Simulation summary

Calculations on Sr3Hf2O7 (space group Ccce) with r2SCAN+rVV10 yield a net spin moment of 0.00 μ_B/atom.
With r2SCAN+rVV10, we obtain for a (100) slab of Sr2CaMoO6 (space group P2_1/c) a specific surface energy of 1.25 J m⁻².
Calculations on Ni5Pt4 (space group I4/mmm) with DFT (r2SCAN) yield a largest atomic magnetic moment of 1.01 μB, a magnetic polarization J of 0.59 T, a magnitude of the spin polarization at the Fermi level of 75 % and a lowest energy among non-FM spin configurations, referenced to FM of 14 meV per magnetic atom.
Calculations on ZrNi4Cu (space group F-43m) with DFT (r2SCAN) yield an average vacancy-set energy of 1.96 eV.